Computed values

compound; space group; case; method; result
orthorhombic TiZrHf2O8; No. 21; -; DFT (PBEsol); electron band mass 0.84 m_0
δ-MoN; No. 186; He_i^{×}, 32-atom cell, N-rich growth conditions; r2SCAN meta-GGA; defect formation enthalpy ΔH_f 4.32 eV
cubic Sr3BaF8; No. 221; Lu_Sr, on 1 of 6 sublattice sites; rSCAN; "calculated largest energy gap near the Fermi level 6.592 eV; calculated gap between the highest occupied and lowest unoccupied levels 0.000 eV"
CdCl2; R-3m; sheet, 1 layer; PBE+D3(BJ); cleaving energy 0.19 J/m²